DFT results

LaPd4Sn2 (space group I4/mcm) was studied in PBEsol, where its lowest zone-center optical phonon frequency (negative if imaginary) equals 45.09 1/cm. Within r2SCAN, an Ag-for-Ni substitution (site 4 of 5) in PtNi7Ge8 (space group Cm) (substituted fraction x = 1/14) is found to have a unit cell dimension a of 10.77 angstrom, a lattice parameter b of 7.050 angstrom, a cell length c of 5.914 angstrom, an average distance from the dopant site to its 10 nearest neighbors of 2.689 angstrom and a relative change in volume per atom of 2.341 %. A Mg-for-Ca substitution (next to 8 Au, 4 Bi and 2 Ca) in Ca2Au3Bi (space group P6/mmm) (12.5% Mg-doped) was studied in r2SCAN (remark: doubtful), where its density of states N(E) averaged over approximately E_F ± 0.4 eV equals 0.333 states/eV per atom. Mg3ScNi4 (space group P4/mmm) was studied in MACE-MPA-0 (machine-learned potential) (remark: without LO-TO splitting), where its highest Γ-point phonon frequency equals 302 1/cm. LaScNiS3 (space group P2_1/m) was studied in r2SCAN, where its unit cell dimension a equals 7.795 angstrom, its lattice parameter b equals 3.780 angstrom and its cell length c equals 8.309 angstrom. ScWN3 (space group P2_1/m) was studied in r2SCAN, where its calculated E_gap equals 1.83 eV. Al8C3N4 (space group R-3m) was studied in LDA, where its density of states N(E) averaged over approximately E_F ± 0.4 eV equals 0.091 states/eV per atom. Within r2SCAN, a (010)-oriented surface of ScWO4 (space group Cmmm) (film thickness 10.4 Å) is found to have a workfunction of 4.15 eV. Within HSE06, RaPtCl6 (space group R-3m) is found to have a V/N of 27.7 Å^3/atom. A (11-20)-oriented surface of AgCu2 (space group P-3m1) (film thickness 4.0 Å) was studied in PBEsol (remark: doubtful: the k-mesh, or the interpolation on it, may be too coarse), where its density of states N(E) averaged over approximately E_F ± 0.2 eV equals 0.306 states/eV per atom. Within PBEsol, a (100)-oriented surface of SrCeI4 (space group C2/c) (film thickness 8.3 Å) is found to have a magnetic moment of 0.21 μB per atom. Bi2Sb2SeTe5 (space group Cm) was studied in PBE0@PBE, where its calculated largest gap near E_F equals 1.025 eV and its calculated HOMO-LUMO gap equals 1.025 eV.